Calculated properties

Q: What does hybrid DFT (HSE06) give for Tl3(CO3)F in #4?
A: The theoretical electronic band gap is 3.61 eV.

Task: estimate the r²SCAN+rVV10 result for SrInGeH in P3m1.
Answer: theoretical electronic band gap 0.79 eV

Task: estimate the hybrid DFT (HSE06) result for monoclinic NdNbO4 (remark: 4f levels left out).
Answer: theoretical electronic band gap 5.29 eV

Q: What does G0W0 with spin-orbit coupling give for Sr5As2P6 in C2/m?
A: The theoretical electronic band gap is 1.95 eV.